Ge (space group Fd-3m), interstitial Co at the 90° Shockley partial, Burgers vector 1/6⟨112⟩, line along ⟨110⟩, glide plane (111), core structure: glide set, with the double-period reconstruction, one defect per 16.1 Å of line by r2SCAN => nearest-neighbour distance of Co in the bulk, charge state +1 2.52 Å, q_Löwdin(Co), bulk, defect charge +1 0.80 e, m_Hirshfeld(Co) in the bulk, q = +1 1.75 μ_B